Computed values

Calculations on an orthorhombic Ni₃Sb(100) slab (6.4 Å film) with vdW-DF2 (remark: doubtful: it includes the strain energy of another functional's geometry) yield a γ_surf of 0.79 J/m².
Calculations on TaNb₃ intermetallic (space group Fm3̄m) with PBE yield a lattice constant a of 6.624 Å.
With PBEsol+D3(BJ), we obtain for an In₂NAs(112̄0) slab (space group P3m1) (7.7 Å film) an ionization potential of 4.93 eV.
Calculations on the molybdenum boride MoB₄ (space group Immm) with PET-OMAD-S (machine-learned potential) (remark: without LO-TO splitting) yield a highest phonon wavenumber at q = 0 (without LO–TO splitting) of 837 cm-1.
With r²SCAN, we obtain for the cesium hafnium zirconium bromide Cs₄HfZrBr₁₂ (space group R3̄m) (remark: doubtful) a hole effective mass (harmonic mean over directions) of 1.268 m₀.
With LDA, we obtain for a neutral missing N atom (VN) (site 2 of 2) in δ-MoN (space group P6₃mc) (32-atom cell, N-rich) (remark: doubtful: it includes the strain energy of another functional's geometry) a ΔE_f of 2.75 eV.
With revPBE, we obtain for P substituting for O (site 2 of 3) in SnSi2O6 (space group C2) (1 in 24) a net magnetic moment of the simulation cell (spin only) of 1 Bohr magnetons and a max. atomic spin moment m_s of 0.736 Bohr magnetons.
With WC, we obtain for the (001) surface of diamond cubic Si (space group Fd-3m) (9.5 Å film, hydrogen-capped) an ionization potential of 5.01 eV.
Calculations on a Pt₂SeTe₃(010) slab (space group Cm) (4.0 Å film) with PBE (remark: doubtful: it includes the strain energy of another functional's geometry) yield a γ_surf of 0.54 J/m².
With PBE, we obtain for Li2CaAg3 (space group P-3m1) a heat of formation of -0.23 eV per atom.
With LDA, we obtain for Co₂NiRhAg₄Cu₈ (space group P4mm) a DOS near E_F (about ±0.4 eV) of 0.848 states/eV per atom, a spin polarization near E_F of -48.92 % and a max. atomic spin moment m_s of 1.340 Bohr magnetons.
Calculations on a Ga₅P₂As₂Sb(100) slab (space group Imm2) (8.0 Å film) with HSE06+D3(BJ)-ATM yield a calculated bandgap of 1.26 eV.
Calculations on a CdZnSSe(112̄0) slab (space group P3m1) (4.0 Å film) with PET-OMat-S (machine-learned potential) yield a γ_surf of 0.16 J/m².
With PBE, we obtain for a (100)-oriented surface of cesium scandium fluoride CsScF₄ (space group I4̄m2) (8.1 Å film) an ionization potential of 8.01 eV.
With PBE, we obtain for the (10-10) surface of hcp Ni (space group P63/mmc) (10.8 Å film) a work function φ of 4.91 eV. In experiments on Ni (Fm-3m), the work function is 5.1 eV (measured in UHV).
With LDA, we obtain for a tetragonal AgInSe₂(110) slab (6.6 Å film) a γ_surf of 0.45 J/m².